compound	case	theory	result
entrance-channel complex of the gas-phase Mo(NH₂)₂F₄ + NH₃ → Mo(NH₂)₃F₃ + HF protolysis	singlet	ωB97X-D3(BJ)	scissile Mo–F bond distance 1.94 Å; Mayer bond order for the molybdenum–fluorine bond that undergoes cleavage in the reaction 0.75; scissile H–N bond distance 1.01 Å; Mayer bond order for the hydrogen–nitrogen bond that undergoes cleavage in the reaction 0.96; distance between the Mo and N atoms that become bonded in the reaction 2.29 Å; molybdenum-nitrogen bond order from Mayer analysis for the bond that the reaction forms 0.51
gas-phase TS for protolytic formation of MoO₂(OOH)F from MoO₂F₂ and H₂O₂ with release of HF	singlet path	ωB97X-D3(BJ)	breaking Mo–F bond length 2.17 Å; Mayer bond order of the breaking Mo–F bond 0.41; breaking H–O bond length 1.20 Å; Mayer bond order of the breaking H–O bond 0.50; distance between the Mo and O atoms of the bond being made 2.12 Å; Mo–O Mayer bond order (forming bond) 0.68
initial complex of Mo(CH₃)₂F₄ with Al(CH₃)₃ on the gas-phase ligand-exchange pathway to Mo(CH₃)₃F₃ + Al(CH₃)₂F	singlet	ωB97X-D3(BJ)	scissile Mo–F bond distance 2.02 Å; Mayer bond order for the molybdenum–fluorine bond that undergoes cleavage in the reaction 0.51; scissile Al–C bond distance 1.98 Å; Mayer bond order for the aluminum–carbon bond that undergoes cleavage in the reaction 1.02; distance between the Mo and C atoms that become bonded in the reaction 3.90 Å; molybdenum-carbon bond order from Mayer analysis for the bond that the reaction forms 0.00
gas-phase TS for protolytic formation of Mo(CH₃O)F₄ from MoF₅ and CH₃OH with release of HF	doublet path	ωB97X-D3(BJ)	breaking Mo–F bond length 2.16 Å; Mayer bond order of the breaking Mo–F bond 0.44; breaking H–O bond length 1.27 Å; Mayer bond order of the breaking H–O bond 0.38; distance between the Mo and O atoms of the bond being made 1.98 Å; Mo–O Mayer bond order (forming bond) 0.75